monoclinic CsSbSe₂ in P2₁/c
functional: HSE06, with r2SCAN's spin-orbit correction
computed energy gap of the photodiode's absorbing layer: 1.90 eV

tetragonal In₅AgTe₈ in P4̄2m
functional: HSE06, with r2SCAN's spin-orbit correction
computed energy gap of the photodiode's absorbing layer: 0.92 eV